{"formula": "Na2SnSiO4(CO3)", "sg": "P21/m", "xc": "r²SCAN shifted to the HSE06 gap", "onset of direct absorption at 1 per μm [eV]": 6.17, "calculated onset above band gap [eV]": 0.94, "onset of direct absorption at 10 per μm [eV]": 6.82, "direct absorption at 589 nm [per μm]": 0.00, "efficiency of an ideal solar cell 0.5 μm thick by direct absorption [%]": 0.0}
{"formula": "orthorhombic Ba₂LaGaSe₅", "sg": "Cmc2₁, no. 36", "xc": "r²SCAN+rVV10", "quadrupole coupling size (Ga) [MHz]": 21.9, "highest NQR line (Ga) [MHz]": 11.0}
{"formula": "K2Se5", "sg": "C2/m", "xc": "r²SCAN+rVV10 shifted to the HSE06 gap", "refractive index at 589 nm (perpendicular to the bc plane)": 2.89, "refractive index at 589 nm (along b)": 4.33, "refractive index at 589 nm (along c)": 4.40}
{"formula": "LaNi2ZnAl4", "sg": "Immm", "xc": "DFT-r2SCAN", "states at the Fermi level per eV per atom of its element (La 5d)": 0.46, "states at the Fermi level per eV per atom of its element (La 4f)": 0.078, "states at the Fermi level per eV per atom of its element (Ni 3d)": 0.36, "states at the Fermi level per eV per atom of its element (Zn 3d)": 0.012, "states at the Fermi level per eV per atom of its element (Al 3p)": 0.30}
{"formula": "trigonal Cs₂CeHoSe₄", "sg": "P3̄m1, no. 164", "xc": "r²SCAN+rVV10 shifted to the HSE06 gap", "remark": "4f levels left out", "onset of direct absorption at 1 per μm [eV]": 2.98, "calculated onset above band gap [eV]": 0.30, "onset of direct absorption at 10 per μm [eV]": 5.04, "direct absorption at 589 nm [per μm]": 0.00, "efficiency of an ideal solar cell 0.5 μm thick by direct absorption [%]": 3.2}
{"formula": "monoclinic Cu₂HfTeSe₂", "sg": "C2/m, no. 12", "xc": "DFT-r2SCAN", "hole mass (along b) [m_e]": 0.12, "hole mass (at 5° from c) [m_e]": 0.59, "hole mass (at 5° from the normal to the bc plane) [m_e]": 2.8}
{"formula": "tetragonal MnNi₆Al", "sg": "P4/mmm, no. 123", "xc": "DFT-r2SCAN", "energy of formation [eV per atom]": -0.3}
{"formula": "cubic SrPd₄Bi₁₂", "sg": "Im3̄, no. 204", "xc": "r²SCAN+rVV10", "plasma frequency [eV]": 3.63, "rms Fermi velocity [×10⁵ m/s]": 5.10, "resistivity times mean free path [×10⁻¹⁶ Ω m²]": 21.4}
{"formula": "orthorhombic Ag₂CuF₄", "sg": "Cmmm, no. 65", "xc": "DFT-r2SCAN", "net moment [μB per atom]": 0.0}
{"formula": "hexagonal Y₅Pt₃", "sg": "P6₃/mcm, no. 193", "xc": "DFT-r2SCAN", "mean Bader charge (Y) [e]": 1.49, "mean Bader charge (Pt) [e]": -2.40}
{"formula": "tetragonal Ti₄ZnAl₃", "sg": "P4/mmm, no. 123", "xc": "DFT-r2SCAN", "shear modulus [GPa]": 76.3, "Young's modulus [GPa]": 188, "Poisson ratio": 0.24, "density [g/cm³]": 4.40, "hydrostatic bulk modulus [GPa]": 118, "universal anisotropy index": 0.99}
{"formula": "tetragonal Y₄Pd", "sg": "I4̄2d, no. 122", "xc": "DFT-r2SCAN", "calculated band gap [eV]": 0.0}
{"formula": "tetragonal Fe₃IrPt₂", "sg": "P4/mmm, no. 123", "xc": "DFT-r2SCAN", "mean Bader basin volume (Fe) [Å³]": 9.8, "mean Bader basin volume (Ir) [Å³]": 17.2, "mean Bader basin volume (Pt) [Å³]": 17.9}
{"formula": "Ca5Co2Nb4O18", "sg": "Pc", "xc": "r²SCAN+U", "mean Bader charge (Ca) [e]": 1.61, "mean Bader charge (Co) [e]": 1.58, "mean Bader charge (Nb) [e]": 2.84, "mean Bader charge (O) [e]": -1.25}
{"formula": "NbNi2Pd3", "sg": "Cmmm", "xc": "DFT-r2SCAN", "states at the Fermi level per eV per atom of its element (Nb 4d)": 0.96, "states at the Fermi level per eV per atom of its element (Ni 3d)": 0.91, "states at the Fermi level per eV per atom of its element (Pd 4d)": 0.29}
{"formula": "alpha-Zn3(PO4)2", "sg": "C2/c", "xc": "r²SCAN shifted to the HSE06 gap", "onset of direct absorption at 1 per μm [eV]": 6.49, "calculated onset above band gap [eV]": 0.92, "onset of direct absorption at 10 per μm [eV]": 7.22, "direct absorption at 589 nm [per μm]": 0.00, "efficiency of an ideal solar cell 0.5 μm thick by direct absorption [%]": 0.0}
{"formula": "tetragonal Zr₅Au₄In", "sg": "P4/mmm, no. 123", "xc": "DFT-r2SCAN", "unscreened plasma energy of free electrons [eV]": 5.20, "least unscreened plasma energy over polarisations [eV]": 4.08, "lowest plasmon [eV]": 13.08, "plasmonic quality −ε1/ε2 at 633 nm": 0.37, "sunlight absorbed by an opaque piece [%]": 38, "daylight through a 10 nm film [%]": 37}
{"formula": "YAg2Zn3", "sg": "P6/mmm", "xc": "DFT-r2SCAN", "absorption of a small sphere in water (400 to 700 nm) [μm²/μm³]": 25, "absorption of a small sphere in water (700 to 1350 nm) [μm²/μm³]": 4.7}
{"formula": "tetragonal ZrNi₅Sb", "sg": "P4/mmm, no. 123", "xc": "DFT-r2SCAN", "plasma frequency [eV]": 2.17, "rms Fermi velocity [×10⁵ m/s]": 2.31, "resistivity times mean free path [×10⁻¹⁶ Ω m²]": 27.9, "lowest plasma frequency [eV]": 1.83, "highest plasma frequency [eV]": 2.33, "resistivity times mean free path along best axis [×10⁻¹⁶ Ω m²]": 23.4}
{"formula": "tetragonal MnGeOS", "sg": "P4/nmm, no. 129", "xc": "DFT-r2SCAN", "density [g/cm³]": 4.45}
{"formula": "monoclinic La₂CuCoO₆", "sg": "P2₁/c, no. 14", "xc": "r²SCAN+U", "energy above hull [meV/atom]": 2, "density [g/cm³]": 7.06}
{"formula": "monoclinic Sc₃Cu₈", "sg": "C2/m, no. 12", "xc": "DFT-r2SCAN", "colour CIELAB (L*)": 76, "colour CIELAB (a*)": 2, "colour CIELAB (b*)": 5, "colour CIELAB (C*)": 6}
{"formula": "cubic NbRhZn₂", "sg": "F4̄3m, no. 216", "xc": "DFT-r2SCAN", "calculated band gap [eV]": 0.0}
{"formula": "Ba6In2N", "sg": "Fm-3m", "xc": "DFT-r2SCAN", "unscreened plasma energy of free electrons [eV]": 2.07, "lowest plasmon [eV]": 7.55, "sunlight absorbed by an opaque piece [%]": 58, "daylight through a 10 nm film [%]": 48, "mean interband ε2 from 800 to 2500 nm": 14}
{"formula": "Cu2ZnO3", "sg": "Pmmn", "xc": "DFT-r2SCAN", "electron density of states mass [m_e]": 8.6, "effective density of conduction states at 300 K [per cm³]": 6.4e+20, "distance to the next conduction band of its spin [eV]": 0.00, "hole mass [m_e]": 1.6, "hole density of states mass [m_e]": 5.3, "effective density of valence states at 300 K [per cm³]": 3.1e+20}
{"formula": "BaRuV2O8", "sg": "P-3", "xc": "DFT-r2SCAN", "electrons per atom (filled shells, Ba 5p)": 5.9, "electrons per atom (filled shells, Ru 4d)": 5.7, "band centre from the valence band top (filled shells, Ru 4d) [eV]": -3.98, "electrons per atom (filled shells, V 3d)": 3.0, "band centre from the valence band top (filled shells, V 3d) [eV]": -4.60, "electrons per atom (filled shells, O 2p)": 4.8}
{"formula": "triclinic HgSc(CO₃)₂", "sg": "P1̄, no. 2", "xc": "DFT-r2SCAN", "electrons per atom (filled shells, Hg 5d)": 9.9, "band centre from the valence band top (filled shells, Hg 5d) [eV]": -5.02, "electrons per atom (filled shells, Sc 3d)": 1.2, "band centre from the valence band top (filled shells, Sc 3d) [eV]": -4.27, "electrons per atom (filled shells, C 2p)": 1.4, "band centre from the valence band top (filled shells, C 2p) [eV]": -6.44}
{"formula": "orthorhombic NiRh₂Te₂", "sg": "Ibam, no. 72", "xc": "DFT-r2SCAN", "unscreened plasma energy of free electrons [eV]": 2.94, "least unscreened plasma energy over polarisations [eV]": 2.54, "lowest plasmon [eV]": 19.27, "plasmonic quality −ε1/ε2 at 633 nm": 0.02, "sunlight absorbed by an opaque piece [%]": 41, "daylight through a 10 nm film [%]": 20}
{"formula": "hexagonal Hf₃Zr₃NiSb₂", "sg": "P6̄2m, no. 189", "xc": "DFT-r2SCAN", "remark": "metallic, and in good metals electrons carry most of the heat", "bulk over shear modulus": 1.65, "longitudinal sound speed [km/s]": 4.85, "transverse sound speed [km/s]": 2.81, "mean sound speed [km/s]": 3.12, "Debye temperature [K]": 337, "minimum lattice thermal conductivity [W/(m K)]": 0.77}
{"formula": "monoclinic Sr₅Ge₅Si₂", "sg": "C2/m, no. 12", "xc": "DFT-r2SCAN", "interband ε2 (0.5 eV)": 27, "interband ε2 (0.75 eV)": 18, "interband ε2 (1 eV)": 13, "interband ε2 (1.25 eV)": 11, "interband ε2 (1.5 eV)": 15, "interband ε2 (2 eV)": 14}
{"formula": "monoclinic AgSbSO₂F₆", "sg": "P2₁/c, no. 14", "xc": "DFT-r2SCAN", "density [g/cm³]": 4.03}
{"formula": "Nb2V4W5", "sg": "P-1", "xc": "DFT-r2SCAN", "electrons per atom (filled shells, Nb 4d)": 4.4, "band centre from the Fermi level (filled shells, Nb 4d) [eV]": -2.00, "electrons per atom (filled shells, V 3d)": 3.9, "band centre from the Fermi level (filled shells, V 3d) [eV]": -1.43, "electrons per atom (filled shells, W 5d)": 5.0, "band centre from the Fermi level (filled shells, W 5d) [eV]": -2.45}